PBE+D3(BJ) run on Re2S2SeTe in No. 156 finished: mean density of states in a window of roughly ±0.2 eV centred on EF = 0.724 states/eV per atom, spin polarization near the Fermi level = 13.04 %, largest single-site spin moment (m_max) = 0.460 μ_B